Calculations on La on the Hf site paired with Ta on the Hf site in monoclinic hafnium oxide (charge +1, spin 1/2, about C1 symmetry, nucleus: Ta with 7 O at 1.89 to 2.23 Å, part of the defect, 3.91 Å from the atom with the most spin) with PBEsol on HSE06 geometries (remark: transition-metal guests' couplings missed their lab check; the PAW potential made test molecules' isotropic parts too large; the isotropic part lacks core polarization) yield an isotropic part a_iso of the ¹⁸¹Ta hyperfine tensor of -1.02 MHz.